Simulation summary

crystal, space group, functional, result, measured
TlAgCd₂Se₄, Pmn2₁, r²SCAN+rVV10, density 6.20 g/cm³; energy above competing phases 23 meV/atom; cohesive energy 2.83 eV/atom, -
Mg₄P₂IBr, I4̄2m, r²SCAN+rVV10, density 2.71 g/cm³; energy above competing phases 180 meV/atom; cohesive energy 3.04 eV/atom, -
KNaBa₂B₁₂Se₂, I4̄m2, r²SCAN, density 3.80 g/cm³; cohesive energy 5.36 eV/atom, -
La₁₆YIr₁₅O₄₈, P1̄, r²SCANh, density 9.69 g/cm³; energy above competing phases 44 meV/atom, -
Au₃In, P6₃/mmc, r²SCAN+rVV10, density 16.17 g/cm³; cohesive energy 3.66 eV/atom; states at Fermi level 0.325 per eV per atom, -
YBiS₃, Pnma, r²SCAN+rVV10, density 5.67 g/cm³; energy above competing phases 5 meV/atom; cohesive energy 4.66 eV/atom, -
Pd2Zn11, I-43m, r²SCAN, density 8.45 g/cm³; energy above competing phases -21 meV/atom; cohesive energy 2.14 eV/atom; states at Fermi level 0.14 per eV per atom, -
Ba3GeO5, P4/mmm, r²SCAN, density 6.40 g/cm³; energy above competing phases 137 meV/atom; cohesive energy 5.29 eV/atom, Ba3GeO5 (tetragonal): density = 5.79 g/cm³
Y₂ZnSe₄, Cmcm, r²SCAN+rVV10, density 4.71 g/cm³; energy above competing phases 89 meV/atom; cohesive energy 4.73 eV/atom, -
Ca3WO6, R-3, GGA-PBEsol, density 4.85 g/cm³; energy above competing phases -61 meV/atom, -
Cs₂PdTl₂, I4/mmm, optB86b-vdW, density 7.09 g/cm³; energy above competing phases 74 meV/atom; states at Fermi level 0.74 per eV per atom, -
InAs, P42/mnm, r²SCAN+rVV10, density 5.31 g/cm³; cohesive energy 3.13 eV/atom, "InAs (F-43m): density = 5.66 g/cm³ (given as specific gravity), cohesive energy = 144.3 kcal/mol, or 3.129 eV per atom"
Zn₁₂ScHfTi₄O₇N₁₁, Pc, r²SCAN, density 5.52 g/cm³; energy above competing phases 56 meV/atom; cohesive energy 4.64 eV/atom, -
V₂W₁₀O₃₃, P1̄, HSE, density 6.68 g/cm³; energy above competing phases 52 meV/atom, -
Cs4Ta2Ni3Zn2As7, Pm, r²SCAN+rVV10, density 6.13 g/cm³; energy above competing phases 32 meV/atom; cohesive energy 3.82 eV/atom; states at Fermi level 0.23 per eV per atom, -
MgScZr₃CN₄, Imm2, r²SCAN, density 5.74 g/cm³; energy above competing phases 25 meV/atom; cohesive energy 6.64 eV/atom; states at Fermi level 0.14 per eV per atom, -
Lu₂TiO₅, Cmcm, r²SCAN, density 7.15 g/cm³; energy above competing phases 64 meV/atom; cohesive energy 7.08 eV/atom, -
CsSc₂As₂, I4/mmm, r²SCAN+rVV10, density 3.90 g/cm³; energy above competing phases 161 meV/atom; cohesive energy 4.19 eV/atom; states at Fermi level 0.27 per eV per atom, -
Sr₁₀AgO₂(PO₄)₆, P3̄, r²SCAN, density 4.31 g/cm³; energy above competing phases 18 meV/atom; cohesive energy 5.68 eV/atom, -
Fe₅Ge₂B, I4/mcm, r²SCAN, density 7.96 g/cm³; energy above competing phases 115 meV/atom; cohesive energy 4.67 eV/atom; states at Fermi level 0.65 per eV per atom, -
NaGdOs₃Si₃, P4/nmm, r²SCAN, density 9.73 g/cm³; energy above competing phases 23 meV/atom; cohesive energy 5.98 eV/atom; states at Fermi level 0.29 per eV per atom, -
MoRe₇Al₄, P2/m, r²SCAN, density 14.54 g/cm³; energy above competing phases 14 meV/atom; cohesive energy 6.36 eV/atom; states at Fermi level 0.43 per eV per atom, -
Ag3Mg7Al2Te12, I-42m, r²SCAN, density 4.41 g/cm³; energy above competing phases 40 meV/atom; cohesive energy 3.02 eV/atom; states at Fermi level 0.45 per eV per atom, -
Ba₂LaFe₂O₆F, P4/nmm, r²SCAN+U, density 6.23 g/cm³; energy above competing phases 0 meV/atom, -
Hf₅Ta₂W₂C₉, P3̄m1, r²SCAN, density 13.81 g/cm³; energy above competing phases 25 meV/atom; cohesive energy 8.14 eV/atom; states at Fermi level 0.14 per eV per atom, -
CsNb₃O₆, R3̄, r²SCAN+rVV10, density 4.98 g/cm³; energy above competing phases 75 meV/atom; cohesive energy 6.45 eV/atom, -
La₂B₄O₉, P1̄, r²SCAN, density 4.99 g/cm³; energy above competing phases 8 meV/atom; cohesive energy 6.94 eV/atom, -
Ti7F27, P1, r²SCAN+U+rVV10, density 2.71 g/cm³, -
Ru₂O₅, C2/c, r²SCAN, density 6.33 g/cm³; cohesive energy 4.86 eV/atom; states at Fermi level 0.053 per eV per atom, -
SmNiO3, Pnma, r²SCAN+U, density 7.80 g/cm³; energy above competing phases -33 meV/atom, -
Os2Be2AlSiH, P1, r²SCAN, density 10.39 g/cm³; cohesive energy 5.24 eV/atom, -
Be₂C (diberyllium carbide), Fm3̄m, r²SCAN, density 2.46 g/cm³; cohesive energy 5.35 eV/atom, "density = 2.43 g/cm³ (antifluorite), cohesive energy = 5.12 eV per atom (cubic, atomization energy from thermochemical data at 298 K)"